Calculated properties

## tetragonal SrLa2Se2F4 (space group I4/mmm)
DFT (PBEsol) results
remark: without LO-TO splitting
highest zone-center phonon frequency: 368 cm-1

## orthorhombic InGaPSb (space group Pmn21)
DFT (PBEsol) results
remark: without LO-TO splitting
highest zone-center phonon frequency: 338 cm-1

## RbAuF6 (space group R-3m)
hybrid DFT (HSE06) results
remark: without LO-TO splitting
highest zone-center phonon frequency: 641 cm-1

## orthorhombic InGa3PSb3 (space group Pmm2)
PET-OMat-S (machine-learned potential) results
remark: without LO-TO splitting
highest zone-center phonon frequency: 287 cm-1

## Ni2Ge (space group P63/mmc), +1% biaxial strain in the (0001) plane
DFT (PBEsol) results
remark: without LO-TO splitting
highest zone-center phonon frequency: 283 cm-1

## monoclinic TlGaSSe (space group C2/m)
rVV10 results
remark: without LO-TO splitting
highest zone-center phonon frequency: 282 cm-1

## orthorhombic TiGe (space group Pnma), in the ZrGe lattice
hybrid DFT (HSE06) results
remark: without LO-TO splitting
highest zone-center phonon frequency: 225 cm-1

## tetragonal CaRhN (space group P4/mmm)
DFT (PBEsol) results
remark: without LO-TO splitting
highest zone-center phonon frequency: 840 cm-1

## orthorhombic Ca2SnO4 (dicalcium stannate) (space group Imma)
DFT (PBEsol) results
remark: without LO-TO splitting
highest zone-center phonon frequency: 591 cm-1

## orthorhombic RbAuS (space group Cmcm)
DFT (r2SCAN) results
remark: without LO-TO splitting
highest zone-center phonon frequency: 327 cm-1

## cubic MgHfIrIn (space group F-43m)
PBEsol+D3(BJ)-ATM results
remark: without LO-TO splitting
highest zone-center phonon frequency: 301 cm-1

## Fr2Mn2BrCl5 (space group Amm2), +2.4% uniaxial strain along [100]
DFT (r2SCAN) results
remark: not the ground state; without LO-TO splitting
highest zone-center phonon frequency: 263 cm-1

## D03 Fe3Ga, 2 GPa
hybrid DFT (HSE06) results
remark: without LO-TO splitting
highest zone-center phonon frequency: 272 cm-1

## C40 TiSi2 (space group P6222)
HISS results
remark: without LO-TO splitting
highest zone-center phonon frequency: 410 cm-1

## monoclinic CaLaAgTe3 (space group P21/m)
PET-OMat-S (machine-learned potential) results
remark: without LO-TO splitting
highest zone-center phonon frequency: 179 cm-1

## BaHfAs2O8 (space group P-3)
DFT (PBEsol) results
remark: without LO-TO splitting
highest zone-center phonon frequency: 953 cm-1

## rhombohedral MgCN2 (magnesium carbodiimide) (space group R-3m), +3% [0001] uniaxial strain
DFT (PBEsol) results
remark: without LO-TO splitting
highest zone-center phonon frequency: 2118 cm-1

## HfIr5Al4 (space group P4/mmm)
SevenNet-0 (machine-learned potential) results
remark: without LO-TO splitting
highest zone-center phonon frequency: 382 cm-1

## Sc5SbP4 (space group Immm)
DFT (r2SCAN) results
remark: without LO-TO splitting
highest zone-center phonon frequency: 340 cm-1

## ScTi3Ag4 (space group I4mm)
DFT (r2SCAN) results
remark: without LO-TO splitting
highest zone-center phonon frequency: 278 cm-1

## trigonal Au2In2Sb (space group P-3m1)
hybrid DFT (HSE06) results
remark: without LO-TO splitting
highest zone-center phonon frequency: 133 cm-1

## tetragonal Fr2SnCl4 (space group I4/mmm)
DFT (r2SCAN) results
remark: without LO-TO splitting
highest zone-center phonon frequency: 186 cm-1

## Pb6SeTe5 (space group C2/m)
DFT (PBEsol) results
remark: without LO-TO splitting
highest zone-center phonon frequency: 112 cm-1

## cubic Ba2LuAuO6 (space group Fm-3m)
PET-MAD-S 1.6+D3(BJ) (machine-learned potential) results
remark: without LO-TO splitting
highest zone-center phonon frequency: 696 cm-1